Simulation summary

DD-PBE0 on HSE06 geometries predicts that Y on Hf's site next to a vacancy of O in HfO2 [Pca21] (charge 0, spin 1/2, on the O site with 3 Hf at a mean 2.10 Å, about C1 symmetry, nucleus: Hf with 6 O at 2.03 to 2.20 Å, with the most spin) (remark: hardly checked against measurements for such a metal; the electron may be partly the host's own; the orbital term is left out, and may be large; the isotropic part lacks core polarization) has a ¹⁷⁷Hf isotropic hyperfine parameter a_iso of 142 MHz and a ¹⁷⁷Hf anisotropic hyperfine parameter b (A∥ = a + 2b) of 10.9 MHz.